First-principles data

With PET-MAD-S 1.6 (machine-learned potential), we obtain for PtAuAg2 (C2/m) a shear modulus (VRH average) of 33.27 GPa, a Hill-averaged Young's modulus of 91.90 GPa, a Poisson's ratio (Hill) of 0.381, a longitudinal sound speed in the polycrystalline material of 3.395 km/s, a transverse sound velocity vt of the polycrystalline aggregate of 1.489 km/s and a ΘD (elastic) of 195.4 K. Calculations on sulfur incorporated on the oxygen sublattice (SO) (5-fold site) in Na₂BaMgP₂O₈ (P3̄) (1 out of 24) with DFT (PBEsol) yield a substitutional energy of 3.28 eV. Calculations on neutral antisite hafnium on the magnesium sublattice (HfMg) in MgHf₂O₅ (Cmc2₁) (32-atom cell, chemical potentials of the pure elements) with r2SCAN+rVV10 yield an energy of formation of 2.05 eV. With DFT (PBEsol), we obtain for a neutral indium vacancy defect (VIn) in InGa₃N₄ (P4̄m2) (32 atoms per supercell) (remark: doubtful: the moment doesn't fit the electron count, so bands are partly filled on this k-mesh) a total magnetic moment per cell of 2.896 μ_B and a largest atomic spin magnetic moment of 0.509 μ_B. Calculations on La₃AgAl₃Ge₂ (P6̄2m) with DFT (PBEsol) yield a lowest q = 0 optical phonon frequency ν_opt (minus sign if imaginary) of 64.25 cm^-1. With BEEF-vdW, we obtain for YCoSi (P4/nmm) a computed bandgap energy of 0.00 eV. With DFT (PBEsol), we obtain for Se substituting for S in Sc3Te2S2 (P-1) (1 in 10) a substitutional energy of 0.48 eV. With HISS, we obtain for a (100) film of Pt2Al (about 11 Å thick, with Pd for the outermost Pt) an average DOS within approximately ±0.2 eV of the Fermi level of 0.227 states/eV per atom. With PET-OMat-S (machine-learned potential), we obtain for a neutral phosphorus vacancy defect (VP) (site 3 of 3) in In₆P₅As (Pmm2) (24-atom cell, chemical potentials of the pure elements) an energy of formation of 2.10 eV. With r2SCAN+D3(BJ), we obtain for In₇GeN₆As₂ (Pmm2) (long dopant–dopant distance) an average DOS within approximately ±0.4 eV of the Fermi level of 0.110 states/eV per atom. With mTASK, we obtain for Ta substituting for Hf (site 4 of 4) in Hf4ZrS2Se8 (P3m1) (1 in 12) (remark: doubtful) a total magnetic moment per cell of 0.968 μ_B and a largest atomic spin magnetic moment of 0.599 μ_B. Calculations on CaMg₄La₅ (P4/mmm) with DFT (PBEsol) yield an average DOS within approximately ±0.2 eV of the Fermi level of 1.080 states/eV per atom, a shear modulus (VRH average) of 19.13 GPa, a Hill-averaged Young's modulus of 47.87 GPa, a C11 of 46.20 GPa, a C12 of 26.32 GPa and a C13 of 26.88 GPa. Calculations on EuGe2-type BaSi₂ with AM05 yield an average DOS within approximately ±0.4 eV of the Fermi level of 0.323 states/eV per atom. With r2SCAN meta-GGA, we obtain for a neutral Zn vacancy (site 3 of 3) in La2Zn4Ga3Sn (P-4m2) (30-atom cell, from the pure elements) (remark: doubtful) an energy of formation of 0.52 eV. Calculations on gallium incorporated on the iron sublattice (GaFe) (site 5 of 7) in Fe₁₁Co₂Pt₂Ni (Pmm2) (1 out of 22) with r2SCAN+rVV10 (remark: doubtful: it includes the strain energy of another functional's geometry) yield a substitutional energy of -0.47 eV. Calculations on MoO₃ (P4/nmm) with TPSS yield a computed bandgap energy of 0.00 eV. Measurements on MoO3 (α, orthorhombic) find a band gap of 3.0 eV (bulk, approximate value). With r2SCAN meta-GGA, we obtain for a neutral germanium vacancy defect (VGe) (site 11 of 14) in SnGe₁₄C (P3m1) (48-atom cell, chemical potentials of the pure elements) an energy of formation of 2.78 eV. With HSE06 hybrid DFT, we obtain for the (11-20) surface of In2Ga3AsSb4 (R3m) (4.4 Å film) a VBM depth below vacuum of 5.27 eV. Calculations on the (110) face of Ta₂WAl (P4/mmm) (7.0 Å slab) with HSE06 hybrid DFT yield an average DOS within approximately ±0.2 eV of the Fermi level of 0.560 states/eV per atom. Calculations on the (100) face of Ca₂Hf₃O₈ (C2/m) (15.7 Å slab) with r2SCAN meta-GGA yield a mean nearest-neighbour distance of 2.088 Å, a distance between the top and bottom atomic planes of the slab of 14.39 Å and a min. internuclear distance of 2.023 Å. With r2SCAN meta-GGA, we obtain for the (110) face of BaRu₂O₈ (C2/m) (14.1 Å slab) a mean nearest-neighbour distance of 1.816 Å, a distance between the top and bottom atomic planes of the slab of 13.30 Å and a min. internuclear distance of 1.709 Å. Calculations on a sheet of CrGe2F6 (P-1) (1 layer) with HSE06 hybrid DFT yield a computed bandgap energy of 3.99 eV. Calculations on In₅Sb₂PS₃ (Pmm2) with HSE06 hybrid DFT yield an E_f of -0.38 eV/atom. With DFT (PBEsol), we obtain for a (111) film of Sr₂Rh (t ≈ 8 Å, outermost Sr atoms replaced with Na) an EA of 2.68 eV. With r2SCAN+D3(BJ), we obtain for neutral antisite iridium on the tellurium sublattice (IrTe) in La₆IrTe₂ (P31m) (27-atom cell, chemical potentials of the pure elements) an energy of formation of 3.17 eV. Calculations on the (110) surface of Ni3Fe (P4/mmm) (7.0 Å film) with DFT (PBEsol) yield a computed bandgap energy of 0.00 eV. Calculations on the (100) face of MgTi₂Ga₂ (P4/mbm) (10.4 Å slab) with EV93 yield a vacuum work function of 3.36 eV. Calculations on the (100) face of Cd₂ZnSeTe₂ (Cmc2₁) (6.6 Å slab) with HSE06 hybrid DFT yield a mean nearest-neighbour distance of 2.634 Å, a distance between the top and bottom atomic planes of the slab of 4.605 Å and a min. internuclear distance of 2.569 Å. With HSE06 hybrid DFT, we obtain for MnCo₃Ni₆ (P2₁/m) (remark: doubtful: it includes the strain energy of another functional's geometry) an E_f of -0.12 eV/atom. With DFT (PBEsol), we obtain for a neutral carbon self-interstitial (Cᵢ) in Ti₄CrCN₄ (R3m) (40-atom cell, chemical potentials of the pure elements) an energy of formation of 5.48 eV. With mBEEF, we obtain for the (101) face of Sc₃Co₂Zn (P4/mmm) (8.9 Å slab) a vacuum work function of 3.49 eV. Calculations on a neutral interstitial hydrogen atom (Hᵢ) in tetragonal GeS₂ (I4̄2d) (30-atom simulation cell, Ge-rich chemical potentials) with PET-OMat-S (machine-learned potential) yield an energy of formation of 0.45 eV.